First-principles data

crystal	space group	method	ΔHf [eV atom⁻¹]
C3 Nb1 Ta2 V1	R3m	r2SCAN meta-GGA	-0.63